{"formula": "β-gallium oxide", "sg": "C2/m", "case": "magnesium–vacancy defect pair (Mg_Ga–V_O), charge 0, spin 1/2, on the O site with 3 Ga at a mean 1.91 Å and the Ga site with 6 O at a mean 2.00 Å, about C1 symmetry, nucleus: Mg with 5 O at 1.96 to 2.11 Å, part of the defect, 3.45 Å from the atom with the most spin", "xc": "r2SCAN on HSE06 geometries", "remark": "this charge is never the stable one; the isotropic part lacks core polarization", "A_iso(²⁵Mg) [MHz]": -2.40, "magnesium-25 anisotropic HFCC b defined by A∥ = a_iso + 2b [MHz]": -0.46}
{"formula": "α-cristobalite SiO2(101) with 4.9 single silanols per nm²", "case": "band of the Hf-H stretch of HfH bonded to five C, N and O (one mode per cell) at the reacting site after the step O-Hf(C5H5)(NMe2)2* → O-HfH(C5H5)(NMe2)* + MeN=CH2 (earlier: HfCp(NMe2)3 binds at O-H and loses NMe2 as HNMe2), 1.6 nm² cell", "xc": "PBEsol", "remark": "such values missed their lab check in r2SCAN+rVV10; the product may have lower forms", "harmonic frequency ω [cm⁻¹]": 1513}